DFT (PBEsol) predicts that a neutral Kr interstitial in Ir2Al3 (P-3m1) (45-atom cell) has a density of states within about 0.4 eV of the Fermi energy of 0.379 states/eV per atom. DFT (PBEsol) predicts that tetragonal ordered W0.5Mo2.5Al (P-4m2) has a density of states within about 0.4 eV of the Fermi energy of 0.430 states/eV per atom. optPBE-vdW gives rhombohedral Sc4Cu2GaAl (R-3m) a density of states within about 0.4 eV of the Fermi energy of 0.761 states/eV per atom. DFT (PBEsol) predicts that Sb substituting for Pd (11-fold site) in Pd2Ge (P31m) (1 in 18) has a density of states within about 0.4 eV of the Fermi energy of 0.253 states/eV per atom. DFT-LDA gives Nb on the vanadium site (site 2 of 3) in trigonal Ba5V5O14 (P-3m1) (site fraction 1/5) a density of states within about 0.4 eV of the Fermi energy of 0.439 states/eV per atom, an electron spin polarization in an energy window around EF of 33.68 %, a total spin moment per cell of 4.607 μB and a largest local magnetic moment (spin contribution) of 1.490 μB. rVV10 gives rhombohedral Ti3VTe8 (R-3m) a density of states within about 0.4 eV of the Fermi energy of 0.630 states/eV per atom, an electron spin polarization in an energy window around EF of 24.26 % and a largest local magnetic moment (spin contribution) of 1.434 μB. DFT (PBEsol) gives Nb on the Zr site in cubic ZrCrNi4 (F-43m) (site fraction 1/4) (remark: not the ground state) a density of states within about 0.4 eV of the Fermi energy of 1.048 states/eV per atom, an electron spin polarization in an energy window around EF of 7.54 %, a total spin moment per cell of 17.92 μB and a largest local magnetic moment (spin contribution) of 3.168 μB. BEEF-vdW gives a neutral missing Ni atom (next to 2 Ge and 10 Ni) in tetragonal Ni8Ge (I4/mmm) (27-atom supercell) a density of states within about 0.4 eV of the Fermi energy of 1.414 states/eV per atom and a largest local magnetic moment (spin contribution) of 0.411 μB. DFT (r2SCAN) gives a neutral missing vanadium atom in trigonal UV2O6 (P-31m) (27-atom supercell) (remark: doubtful) a density of states within about 0.4 eV of the Fermi energy of 0.512 states/eV per atom and an electron spin polarization in an energy window around EF of 96.43 %. vdW-DF2 predicts that a neutral missing Al atom (site 8 of 9) in monoclinic Pt4NiCuAl9 (Cm) (45-atom supercell) has a density of states within about 0.4 eV of the Fermi energy of 0.445 states/eV per atom. OFR2 predicts that CaCr2B6 (Immm) has a density of states within about 0.4 eV of the Fermi energy of 0.439 states/eV per atom. GFN1-xTB (tight binding) gives hexagonal Nb3S4 (P63/m) a density of states within about 0.4 eV of the Fermi energy of 0.945 states/eV per atom. HSEsol gives β-W a density of states within about 0.4 eV of the Fermi energy of 0.263 states/eV per atom. DFT-LDA gives a neutral Te interstitial in trigonal ZrPdTe4 (P-3m1) (24-atom supercell) a density of states within about 0.4 eV of the Fermi energy of 0.499 states/eV per atom. r2SCAN+rVV10+SOC gives Y on the Ti site in B2 TiRu (site fraction 1/16) a density of states within about 0.4 eV of the Fermi energy of 0.252 states/eV per atom. DFT (PBEsol) predicts that a neutral missing Ga atom in tetragonal SrAg3Ga (I4mm) (25-atom supercell) has a density of states within about 0.4 eV of the Fermi energy of 0.417 states/eV per atom.